Simulation summary

PtSi in Pnma, antisite disorder, long-range order parameter 0.50, where 1 is ordered and 0 random, atoms at rest, averaged over directions | r2SCAN + Kubo-Greenwood on PBEsol geometries (remark: not checked against measurements; the perfect host distorts too; part may come from the host's own distortion; the lattice partly rebuilt itself on relaxing; a cell changed shape, which a film might not allow; not fully relaxed) | ρ$_{res}$ 199 μΩ·cm
gaseous W(C2H4)(CO)3, name: tricarbonyl(ethylene)tungsten | ωB97M-V//ωB97X-D3(BJ) (remark: not checked against measurements) | adiabatic ionisation potential (AIP) 7.36 eV
trimethylsilylated α-cristobalite SiO$_{2}$(101) (2.4 OSiMe3/nm², 2.4 OH/nm²), Cl atom (bonded to C of the surface; accepting an H bond from O) of reacted Cl2 (split into CH3Cl (with CH3 from the slab, with no bond to the surface) and Cl (on Si)), coverage 0.61 per nm² | HSE06 ΔSCF on r2SCAN+rVV10 geometries (remark: its lab check passed, but had no case like this; one of several forms of this termination; other products may be lower) | Cl 2p3/2 XPS peak position on a binding-energy scale zeroed at the adsorbate-free surface's vacuum level and calibrated with one measured line 205.10 eV
LuPtAl in Pnma, r2SCAN structure, axes b < a < c | PBEsol | G/A (ballistic) across (001) 0.309 ×10¹⁵ S/m² | G/A (ballistic) across (100) 0.425 ×10¹⁵ S/m² | G/A (ballistic) across (010) 0.441 ×10¹⁵ S/m² | G/A (ballistic) across (110) 0.451 ×10¹⁵ S/m² | G/A (ballistic) across (101) 0.406 ×10¹⁵ S/m² | G/A (ballistic) across (011) 0.420 ×10¹⁵ S/m²
gaseous Os(OH)2, name: dihydroxoosmium | ωB97M-V//ωB97X-D3(BJ) (remark: not checked against measurements; a ground state's spin is unsure; not a one-electron transition, so may not be a spectrum's first strong band) | ionization energy without geometry relaxation 8.39 eV
bond scission in SiH$_{2}$I$_{2}$* giving SiH$_{2}$I* + I* on Si-terminated tetragonal MoSi$_{2}$(112) after adsorption of an additional 16.9 Si atoms nm⁻², 1.24 nm² cell | harmonic transition-state theory on rev-vdW-DF2 (remark: this method missed its lab check on clean surfaces' barriers; the layer has a lower arrangement that the search missed; the surface itself rearranges; counts from the reactant's rearranged layer) | log10 of the reactive sticking probability at 300 °C -0.6
amorphous mixed oxide of indium, gallium and zinc in the atomic proportions 1:1:2, 18 Ga atoms, defect-free, quenched sample 2 | HSE06 on r2SCAN geometries (remark: such values missed their lab check; a learned potential made the glass) | all-site mean magnitude of C_Q (eQV_zz/h) for ⁷¹Ga 16.1 MHz | mean absolute ⁷¹Ga C_Q of the 16 GaO4 sites 16.9 MHz
wurtzite InN in P6$_{3}$mc, interstitial Al | HSE06 | shortest Al–N bond length, q = +3 1.87 Å
perovskite-type SrTiO$_{3}$ in which barium replaces 3 of the strontium atoms in 4 formula units, lowest arrangement found, (110) film at +2% biaxial strain, space group Pm, pseudocubic axes a ≤ b, single domain at 0 K and fixed strain | r2SCAN+rVV10 with PBEsol's Born charges and ε∞ (remark: this method missed its lab check; for one orientation of the dopants; the cell is polar, so this may be a frozen ferroelectric's response; omits the quantum motion that keeps real SrTiO3 non-polar) | out-of-plane differential permittivity averaged over fields from −1 to +1 MV/cm 55.0 | P$_{ind}$ normal to the film (E = 1 MV/cm) 4.78 μC/cm2 | energy density ∫E dP on charging to 1 MV/cm along the surface normal 2.43 J/cm³
the reaction SiClI* → SiCl* + I* on Si-terminated CoSi2(111) | rev-vdW-DF2 (remark: this method missed its lab check; the saddle has no imaginary mode on a rigid slab) | reaction barrier measured from the adsorbed reactant 0.24 eV
amorphous InGaZnO$_{4}$ surface bearing 6.9 OH groups per nm², reaction O-InCl2* + H2O → O-InCl(OH)* + HCl (co-reactant's ligand exchange; following O-H* + InCl3 → O-InCl2* + HCl; the grafted In is bonded to three O of the surface), 1.16 nm² cell | r2SCAN+rVV10 (remark: one patch of a glass that a learned potential made) | zero-point vibrational contribution to ΔE$_{ads}$ in the pre-reaction state 0.13 eV | ΔZPE of reaction (separated reactants → separated products) -0.02 eV
Ta(NH$_{3}$)F$_{2}$(ads) → Ta(NH$_{3}$)F(ads) + F(ads) on ε-TaN(10$\bar{1}$1) (N termination) | harmonic transition-state theory on optB88-vdW//rev-vdW-DF2 (remark: the same calculation in rev-vdW-DF2 missed its lab check on barriers) | decadic logarithm of the forward rate coefficient in s⁻¹ at 200 °C 3.7 | decadic logarithm of the forward rate coefficient in s⁻¹ at 300 °C 5.3 | decadic logarithm of the forward rate coefficient in s⁻¹ at 400 °C 6.5 | log10 k$_{b}$ (s⁻¹ per site, unit coverages) at 300 °C 2.7